Compound; System; Method; Remark; Defect-induced O 1s BE shift in the initial-state approximation (one atom, 3.4 Å from the defect center) [eV]; Defect-induced Si 2p BE shift in the initial-state approximation (one atom, 3.6 Å from the defect center) [eV]; Average initial-state O 1s BE shift due to the defect for 2 atoms 3.6 Å from its center [eV]; Defect-induced Si 2p BE shift in the initial-state approximation (one atom, 3.7 Å from the defect center) [eV]; Defect-induced Si 2p core-level binding energy shift (initial-state approximation, single atom at 3.9 Å from the defect centre, lower-valued of 2 groups there) [eV]; Initial-state Si 2p core-electron binding energy shift (ΔCEBE) induced by the defect on one atom lying 3.9 Å from its centre, the higher in value of 2 classes at that radius [eV]
SiO2/Si0.5Ge0.5(001) system with the in-plane lattice parameter fixed to that of Si; "O vacancy (charge 0; 3.0 Å into the amorphous SiO2 from the interface; nearest its centre are Si at 1.3 Å, Si at 1.4 Å and O at 2.4 Å) in a stack"; PBEsol on HSE06 geometries; "atoms' shifts narrowly missed their lab check; one small model of the interface; the alloy is an ordered stand-in"; 0.02; -0.01; -0.03; 0.04; 0.01; 0.08